{"compound": "the aqueous cleavage of the Ta-O bond of TaO(OH)2-OTaO(OH)2 (a cluster model of Ta2O5) by HF with H3O⁺", "system": "3 further explicit waters, etchant at 1 mol/L, its parts already together, a path on which the metal first binds the new group", "method": "LC-ωPBE-D3(BJ)/SMD//B3LYP-D4", "remark": "this method missed its lab check; includes the metal's uptake of water; the metal may hold too few waters; forms with a further bridge, which can be much lower, were left out", "Gibbs energy of the product complex relative to the separated reactants (25 °C) [kJ/mol]": -96.6}
{"compound": "the aqueous cleavage of the Si-N bond of Si(NH2)2F-NHSiH3 (a cluster model of silicon nitride) by HF2⁻", "system": "4 further explicit waters, etchant at 1 mol/L, associative path", "method": "ωB97M-V/SMD//B3LYP-D4", "remark": "this method missed its lab check", "Gibbs energy of the product complex relative to the separated reactants (25 °C) [kJ/mol]": -56.1}
{"compound": "H3PO4-mediated Si–N bond cleavage in the Si(NH2)2(OH)-N(SiH3)2 cluster model of SiN_x in water", "system": "3 additional explicit H₂O, etchant at 1 mol L⁻¹, associative reaction path", "method": "PBE0-D3(BJ)/SMD//B3LYP-D4", "remark": "this method missed its lab check", "Gibbs energy of the product complex relative to the separated reactants (25 °C) [kJ/mol]": -34.0}
{"compound": "aqueous Si-Si cleavage reaction between HF and the Si(OH)3-SiH2OH cluster model of silicon", "system": "3 additional explicit H₂O, etchant at 1 mol L⁻¹, associative reaction path", "method": "PBE0-D3(BJ)/SMD//B3LYP-D4", "remark": "this method missed its lab check", "Gibbs energy of the product complex relative to the separated reactants (25 °C) [kJ/mol]": -116.6}
{"compound": "aqueous cleavage of the Si-H bond of Si(SiH3)(NH2)(OH)-H (a cluster model of silicon with nitrogen) by HF2⁻", "system": "3 additional explicit H₂O, etchant at 1 mol L⁻¹, associative reaction path", "method": "ωB97M-V/C-PCM//B3LYP-D4", "remark": "this method missed its lab check", "Gibbs energy of the product complex relative to the separated reactants (25 °C) [kJ/mol]": -98.9}
{"compound": "hydrolysis of the Ge–N bond by liquid water in the Ge(OH)3-NHGe(OH)3 cluster model of an oxidized germanium nitride surface", "system": "extra explicit H2O: 3, medium: pure water, mechanism: associative", "method": "ωB97M-V/SMD//B3LYP-D4", "remark": "this method missed its lab check", "Gibbs energy of the product complex relative to the separated reactants (25 °C) [kJ/mol]": -5.5}
{"compound": "Si–Si bond cleavage in the SiGeSn cluster model Si(SiH3)(SnH3)(OH)-SiH3 by F⁻ in aqueous solution", "system": "3 additional explicit H₂O, etchant at 1 mol L⁻¹, associative reaction path", "method": "ωB97M-V/C-PCM//B3LYP-D4", "remark": "this method missed its lab check", "Gibbs energy of the product complex relative to the separated reactants (25 °C) [kJ/mol]": -57.2}
{"compound": "aqueous cleavage of the Sb-O bond of Sb(OH)2-OSb(OH)2 (a cluster model of the native oxide of a III-V compound of Sb) by acid hydrolysis with H3O⁺", "system": "3 additional explicit H₂O, etchant at 1 mol L⁻¹, associative reaction path", "method": "ωB97M-V/SMD//B3LYP-D4", "remark": "this method missed its lab check; probably too high, as the hydronium must stay beside the bond", "Gibbs energy of the product complex relative to the separated reactants (25 °C) [kJ/mol]": 24.5}
{"compound": "the aqueous cleavage of the Si-O bond of Si(OSiH3)F2-OSiH3 (a cluster model of SiO2) by water (helped by F⁻)", "system": "3 further explicit waters, etchant at 1 mol/L, associative path", "method": "LC-ωPBE-D3(BJ)/SMD//B3LYP-D4", "remark": "this method missed its lab check", "Gibbs energy of the product complex relative to the separated reactants (25 °C) [kJ/mol]": 24.2}
{"compound": "Si–Si backbond cleavage by aqueous OH⁻ at SiF-Si in the H-terminated Si9 dimer cluster model of Si(100)", "system": "3 additional explicit H₂O, etchant at 1 mol L⁻¹, associative reaction path", "method": "LC-ωPBE-D3(BJ)/SMD//B3LYP-D4", "remark": "this method missed its lab check", "Gibbs energy of the product complex relative to the separated reactants (25 °C) [kJ/mol]": -97.7}
{"compound": "wet-etch step in which aqueous HF2⁻ breaks the Sc-N bond of the ScN cluster model Sc(OH)2(H2O)-NHSc(OH)2(H2O)", "system": "plus 3 explicit H2O, etchant conc. 1 M, route beginning with attachment of the incoming group to the metal", "method": "r2SCAN-D4/SMD//B3LYP-D4", "remark": "this method missed its lab check; includes the metal's uptake of water; the metal may hold too few waters; forms with a further bridge, which can be much lower, were left out", "Gibbs energy of the product complex relative to the separated reactants (25 °C) [kJ/mol]": -163.2}
{"compound": "the aqueous cleavage of the Si-N bond of Si(NH2)3-NH2 (a cluster model of silicon nitride) by HF with H3O⁺", "system": "3 further explicit waters, etchant at 1 mol/L, its parts already together, associative path", "method": "LC-ωPBE-D3(BJ)/SMD//B3LYP-D4", "remark": "this method missed its lab check", "Gibbs energy of the product complex relative to the separated reactants (25 °C) [kJ/mol]": -213.1}
{"compound": "HF-mediated Si–O bond scission in the SiO2 model cluster Si(OSiH3)3-OH in water", "system": "3 additional explicit H₂O, etchant at 1 mol L⁻¹, associative reaction path", "method": "ωB97M-V/C-PCM//B3LYP-D4", "remark": "this method missed its lab check", "Gibbs energy of the product complex relative to the separated reactants (25 °C) [kJ/mol]": 13.8}
{"compound": "the aqueous cleavage of the Si-O bond of Si(OH)F2-OH by HF with H3O⁺", "system": "3 further explicit waters, etchant at 1 mol/L, its parts already together, associative path", "method": "PBE0-D3(BJ)/SMD//B3LYP-D4", "remark": "this method missed its lab check", "Gibbs energy of the product complex relative to the separated reactants (25 °C) [kJ/mol]": 22.6}
{"compound": "the aqueous cleavage of the Si-O bond of Si(OSiH3)3-OH (a cluster model of SiO2) by HF with H3PO4", "system": "3 further explicit waters, etchant at 1 mol/L, its parts already together, associative path", "method": "ωB97M-V/SMD//B3LYP-D4", "remark": "this method missed its lab check", "Gibbs energy of the product complex relative to the separated reactants (25 °C) [kJ/mol]": 21.9}
{"compound": "the aqueous cleavage of the Sb-O bond of Sb(OH)2-OSb(OH)2 (a cluster model of the native oxide of a III-V compound of Sb) by water", "system": "3 further explicit waters, in pure water, associative path", "method": "ωB97M-V/C-PCM//B3LYP-D4", "remark": "this method missed its lab check", "Gibbs energy of the product complex relative to the separated reactants (25 °C) [kJ/mol]": 20.1}
{"compound": "Si-Si bond hydrolysis (Si cluster model: SiH(SiH3)2-SiH3, assisting ion: F⁻, solvent: water)", "system": "3 additional explicit H₂O, etchant at 1 mol L⁻¹, associative reaction path", "method": "PBE0-D3(BJ)/SMD//B3LYP-D4", "remark": "this method missed its lab check", "Gibbs energy of the product complex relative to the separated reactants (25 °C) [kJ/mol]": -7.7}
{"compound": "the aqueous cleavage of the Si-F bond of Si(OH)F2-F by acid hydrolysis with H3O⁺", "system": "3 further explicit waters, etchant at 1 mol/L, associative path", "method": "r2SCAN-D4/SMD//B3LYP-D4", "remark": "this method missed its lab check; probably too high, as the hydronium must stay beside the bond", "Gibbs energy of the product complex relative to the separated reactants (25 °C) [kJ/mol]": 53.4}
{"compound": "the aqueous cleavage of the Si-O bond of Si(OH)3-OSn(OH)3 (a cluster model of a silicate of Sn) by F⁻", "system": "3 further explicit waters, etchant at 1 mol/L, associative path", "method": "PBE0-D3(BJ)/SMD//B3LYP-D4", "remark": "this method missed its lab check; includes the metal's uptake of water; the metal may hold too few waters; forms with a further bridge, which can be much lower, were left out", "Gibbs energy of the product complex relative to the separated reactants (25 °C) [kJ/mol]": -35.8}
{"compound": "the aqueous oxidation of the Ge-Si bond of Ge(OSiH3)3-SiH3 (a cluster model of SiGe under its native oxide) by HO2⁻", "system": "3 further explicit waters, etchant at 1 mol/L, multistep oxidation", "method": "ωB97M-V/SMD//B3LYP-D4", "remark": "this method missed its lab check", "Gibbs energy of the product complex relative to the separated reactants (25 °C) [kJ/mol]": -476.3}
{"compound": "cleavage of the Si-N bond in Si(NH2)3-NHSiH3 (a Si3N4 model cluster) by aqueous F⁻", "system": "3 additional explicit H₂O, etchant at 1 mol L⁻¹, associative reaction path", "method": "PBE0-D3(BJ)/SMD//B3LYP-D4", "remark": "this method missed its lab check", "Gibbs energy of the product complex relative to the separated reactants (25 °C) [kJ/mol]": 13.6}
{"compound": "Si–Ge bond cleavage in SiH(GeH3)F-GeH3 (a cluster model of SiGe) by F⁻ in aqueous solution", "system": "3 additional explicit H₂O, etchant at 1 mol L⁻¹, associative reaction path", "method": "ωB97M-V/SMD//B3LYP-D4", "remark": "this method missed its lab check", "Gibbs energy of the product complex relative to the separated reactants (25 °C) [kJ/mol]": -84.4}
{"compound": "the aqueous cleavage of the Ge-O bond of GeCl3-OGeH3 (a cluster model of GeO2) by H3PO4", "system": "3 further explicit waters, etchant at 1 mol/L, associative path", "method": "ωB97M-V/SMD//B3LYP-D4", "remark": "this method missed its lab check", "Gibbs energy of the product complex relative to the separated reactants (25 °C) [kJ/mol]": 31.1}
{"compound": "the aqueous cleavage of the Ge-H bond of Ge(OH)3-H by F⁻", "system": "3 further explicit waters, etchant at 1 mol/L, associative path", "method": "PBE0-D3(BJ)/SMD//B3LYP-D4", "remark": "this method missed its lab check", "Gibbs energy of the product complex relative to the separated reactants (25 °C) [kJ/mol]": 8.6}
{"compound": "Zr–N bond cleavage in ZrF3-NHZr(OH)3 (a cluster model of an oxidized zirconium nitride surface) by HF2⁻ in aqueous solution", "system": "plus 3 explicit H2O, etchant conc. 1 M, route beginning with attachment of the incoming group to the metal", "method": "PBE0-D3(BJ)/SMD//B3LYP-D4", "remark": "this method missed its lab check; includes the metal's uptake of water; the metal may hold too few waters; forms with a further bridge, which can be much lower, were left out", "Gibbs energy of the product complex relative to the separated reactants (25 °C) [kJ/mol]": -270.3}
{"compound": "wet-etch step in which aqueous HF2⁻ breaks the Si-N bond of the SiCN cluster model Si(CH3)(NH2)2-NHSiH3", "system": "3 additional explicit H₂O, etchant at 1 mol L⁻¹, associative reaction path", "method": "r2SCAN-D4/SMD//B3LYP-D4", "remark": "this method missed its lab check", "Gibbs energy of the product complex relative to the separated reactants (25 °C) [kJ/mol]": -14.6}
{"compound": "aqueous-phase Ge–O hydrolysis of Ge(OH)2F-OSiH3, a cluster mimicking the oxide on SiGe, with H3O⁺ as the acid", "system": "3 additional explicit H₂O, etchant at 1 mol L⁻¹, associative reaction path", "method": "r2SCAN-D4/SMD//B3LYP-D4", "remark": "this method missed its lab check; probably too high, as the hydronium must stay beside the bond", "Gibbs energy of the product complex relative to the separated reactants (25 °C) [kJ/mol]": 39.4}
{"compound": "the aqueous cleavage of the Si-O bond of Si(OSi(OH)3)(OH)2-OSi(OH)3 (a cluster model of SiO2) by HF", "system": "3 further explicit waters, etchant at 1 mol/L, associative path", "method": "LC-ωPBE-D3(BJ)/SMD//B3LYP-D4", "remark": "this method missed its lab check", "Gibbs energy of the product complex relative to the separated reactants (25 °C) [kJ/mol]": 6.8}
{"compound": "the aqueous cleavage of the Si-O bond of Si(OSiH3)(OH)2-OSiH3 (a cluster model of SiO2) by water (helped by NH4⁺)", "system": "3 further explicit waters, etchant at 1 mol/L, associative path", "method": "ωB97M-V/C-PCM//B3LYP-D4", "remark": "this method missed its lab check", "Gibbs energy of the product complex relative to the separated reactants (25 °C) [kJ/mol]": 42.1}
{"compound": "HF-mediated Y–O bond scission in the Y2O3 model cluster YCl2(H2O)-OY(OH)2(H2O) in water", "system": "plus 3 explicit H2O, etchant conc. 1 M, route beginning with attachment of the incoming group to the metal", "method": "ωB97M-V/C-PCM//B3LYP-D4", "remark": "this method missed its lab check; includes the metal's uptake of water; the metal may hold too few waters; forms with a further bridge, which can be much lower, were left out", "Gibbs energy of the product complex relative to the separated reactants (25 °C) [kJ/mol]": -126.0}
{"compound": "reaction of the Ga2O3 model cluster Ga(OH)2(H2O)-OGa(OH)2(H2O) with two molecules of HF in water that breaks the Ga–O bond", "system": "with 3 extra waters treated explicitly, 1 mol L⁻¹ preassembled etchant, metal first coordinates the incoming group", "method": "r2SCAN-D4/SMD//B3LYP-D4", "remark": "this method missed its lab check; includes the metal's uptake of water; the metal may hold too few waters; forms with a further bridge, which can be much lower, were left out", "Gibbs energy of the product complex relative to the separated reactants (25 °C) [kJ/mol]": -47.9}
{"compound": "the aqueous cleavage of the Si-O bond of Si(OH)F2-OSiH3 (a cluster model of SiO2) by H2O2 (keeping its O-O bond)", "system": "3 further explicit waters, etchant at 1 mol/L, associative path", "method": "PBE0-D3(BJ)/SMD//B3LYP-D4", "remark": "this method missed its lab check", "Gibbs energy of the product complex relative to the separated reactants (25 °C) [kJ/mol]": 48.1}